Calculations on H interstitial in amorphous Ga2O3 (q = -1, H attached to an O that binds Ga at 1.86 Å and 1.97 Å, with the second-nearest O 2.08 Å from H) with r2SCAN meta-GGA (remark: a learned potential made the glass; this method's wavenumbers just missed their lab check) yield a harmonic O-H stretch wavenumber of 3704 cm-1, a O-H bond length of 0.968 Å and a Bader charge of H of 0.61 e. Calculations on the etch step F2(g) → F (on a further Si) + F (on its neighbour Ge and a further Si), with the surface's Ge-Si parted (the first reaction of F2 near the Si-Ge back bond of (*Ge)2SiF2; once the site has reacted with 1 F2; Ge in place of two of the site's Si neighbours) on F-terminated Si(100)-(2×1), one F per dimer atom (A = 1.18 nm² per surface cell) with HSE06-D3(BJ)//r2SCAN+rVV10 (remark: r2SCAN+rVV10 missed its lab check on barriers; another bond may react more easily; the saddle may be that of another motion) yield an activation barrier (from the adsorbed state) of 0.06 eV, a transition-state energy (relative to the separated reactants) of 0.02 eV, a reverse barrier of 5.39 eV and an overall barrier (largest rise from any state to a later one) of 0.06 eV. With r2SCAN+rVV10, we obtain for a rearranged form of fluorinated monoclinic ZrO2(-111), with F, after replacing 2.3 O per nm² by 2 F each (1.33 nm² cell) (remark: a rebuilt layer, which a real surface needn't reach) a mean Bader charge before the modification (lifted surface Zr bonded to 3 F of the added atoms) of 2.78 e, a mean Bader charge after the modification (lifted surface Zr bonded to 3 F of the added atoms) of 2.88 e, a mean length of the intact back bonds to F before the modification (lifted surface Zr bonded to 3 F of the added atoms) of 2.151 Å and a mean length of the intact back bonds to F after the modification (lifted surface Zr bonded to 3 F of the added atoms) of 2.109 Å. With DFT (PBEsol), we obtain for Pt2Te3 (#166) (r2SCAN-relaxed structure) (remark: without dispersion, so weakly bound layers or chains may lie too far apart) a mean Fermi velocity of 6.10 ×10⁵ m/s. Calculations on gaseous C2F5⁻ (singlet, anion of: pentafluoroethyl radical) with ωB97X-D3(BJ) yield a shortest C-F bond length of 1.358 Å, a longest C-F bond length of 1.432 Å and a C-C distance of 1.526 Å. Calculations on a Ga dangling bond (backed by two As and one O) with Mg in place of the Ga near the interface of Al2O3 on Ga-terminated GaAs(001) (0.7 Å into the GaAs from interface 1, the upper cation-terminated (001) face of GaAs against Al2O3) with HSE06 hybrid DFT (remark: one site in one model; the defect moves or rebonds away from this site; this method missed its lab check) yield a transition level above valence band of GaAs (+2/0) of 0.07 eV. With r2SCAN+rVV10, we obtain for an unsupported 8-cation-layer (101) slab cleaved from ferroelectric o-Hf0.5Zr0.5O2 (Pca21) (polar axis c, Hf and Zr in alternate planes, with 1 × (O replaced by N on the positive face and H⁺ added on the negative face) per 37 Å² cell) (remark: not checked against measurements) a mean cation Bader charge in cation layer 7 (counted from the polarization's positive face) of 2.67 e and a mean cation Bader charge in cation layer 8 (counted from the polarization's positive face) of 2.60 e. Calculations on wurtzite GaN with Ca on 33.3% of the cation sites and Nb on 16.7% of the cation sites (stress-free, one quasi-random Ga24Ca16Nb8N48 cell) with DFT (PBEsol) (remark: the same calculation in r2SCAN+rVV10 missed its lab check) yield an optical permittivity perpendicular to c of 6.71 and an optical permittivity along c of 6.79. With r2SCAN+rVV10, we obtain for a shorted capacitor of wurtzite GaN (0001) between Ti-ended TiN(111) electrodes (8 cation planes thick, rock-salt TiN strained to fit the film, abrupt single-domain model, planes counted from the interface that the polarization points away from) (remark: not checked against measurements; the electrode is strained by up to 6.6%) a density of states at the Fermi level in cation plane 1 of 0.059 per eV per cation, a density of states at the Fermi level in cation plane 2 of 0.0057 per eV per cation, a density of states at the Fermi level in cation plane 3 of 0.00097 per eV per cation, a density of states at the Fermi level in cation plane 4 of 0.00012 per eV per cation, a density of states at the Fermi level in cation plane 5 of 0.00019 per eV per cation and a density of states at the Fermi level in cation plane 6 of 0.0016 per eV per cation. Calculations on an O atom (bonded to 2 In and 1 Ga; 3.99 Å from the defect) at interstitial H (charge -1; as a hydroxyl; nearest metals Ga at 2.4 Å, Zn at 2.6 Å, In at 2.6 Å, Ga at 3.0 Å and Ga at 3.1 Å) in amorphous InGaZnO4 with a low mass density of 4.75 g cm⁻³ with HSE06 on r2SCAN geometries (remark: such values missed their lab check; a learned potential made the glass; metals trap two of the electrons, and in HSE06 such forms are almost never as stable as charge +1; includes a lasting rearrangement of the glass) yield a quadrupole coupling C_Q of ¹⁷O of 4.02 MHz. Calculations on a surface O atom (bonded to 3 Al, and to Ta of the adsorbate; level with the adsorbate-free surface's top heavy atom; one of 3 alike) beside intact adsorbed TaCl5 on bare, unpassivated (0001) surface of the α polymorph of Al2O3 (surface coverage 0.73 nm⁻²) with r2SCAN on r2SCAN+rVV10 geometries yield a Bader charge of O (ground state) of -1.54 e, a Bader charge of O (with the core hole, counting its charge) of -0.93 e and a range of the initial-state O 1s shifts over the like atoms (highest less lowest) of 0.53 eV. With LC-ωPBE-D3(BJ)/SMD//B3LYP-D4, we obtain for the aqueous cleavage of the Si-H bond of Si(OSiH3)3-H (a cluster model of silicon's native oxide) by OH⁻ with N(CH3)4⁺ (microsolvated by 3 additional H2O, c(preassociated etchant) = 1 mol/L, associative path) (remark: this method missed its lab check; the change with temperature is unreliable) a log10 of the Eyring rate per bond in s⁻¹ (80 °C, 1 mol/L of preassociated etchant) of 3.8. With r2SCAN+rVV10, we obtain for the reaction [C2H3O2]* + Mo(PhEt)2 → [C2H3O2]Mo(PhEt)* + PhEt (Mo(PhEt)2 = bis(ethylbenzene)molybdenum) at a full inhibitor layer of acetic acid (bound by AcOH → C2H3O2* + ½ H2; 7.4 per nm²) on bare W(110) (1.48 nm² cell) (remark: not checked against measurements; from a constrained structure, not a true saddle) a transition-state energy (relative to the separated reactants) of 1.33 eV and an activation barrier (from the adsorbed state) of 2.09 eV. With r2SCAN meta-GGA, we obtain for interstitial fluorine (F(i)) diffusion in alpha-quartz silica (#154) (path: the lowest for long-range travel along one line, charge -1) (remark: a rival form or path lies close; not checked against measurements) a migration volume (positive if pressure raises the barrier) of -5.2 Å³, a slope of the migration barrier with tensile biaxial strain in the (001) plane of 46 meV/%, a slope of the migration barrier with tensile strain under uniaxial stress along [100] (minimum over orientations) of -6 meV/% and a slope of the migration barrier with tensile strain under uniaxial stress along [100] (maximum over orientations) of 32 meV/%. Calculations on MoO2(C2H5)F adsorbed on Mo(110) with RPBE//rev-vdW-DF2 (remark: the same calculation in rev-vdW-DF2 missed its lab check; some starts fell apart, so it may be short-lived) yield a formation energy (against Mo(s), CH4(g), HF(g), H2O(g) and H2(g)) of -0.67 eV. Calculations on an In atom (neighbours O at 2.09, 2.18, 2.24, 2.26 and 2.33 Å; H at 1.87 Å; nearest metal In at 3.06 Å; 1.87 Å from the defect) at an O vacancy holding two H (charge 0; as two H on metals; the missing O was bonded to 3 In; nearest metals In at 2.0 Å, In at 2.4 Å, In at 2.5 Å, In at 2.6 Å and In at 3.1 Å) in amorphous multicomponent oxide with In, Ga and Zn cations in a mole ratio of 5:1:6 with HSE06 on r2SCAN geometries (remark: such values missed their lab check, which had only other elements; a learned potential made the glass; includes a lasting rearrangement of the glass) yield a quadrupole coupling C_Q of ¹¹⁵In of -188 MHz and a field-gradient asymmetry η of 0.63.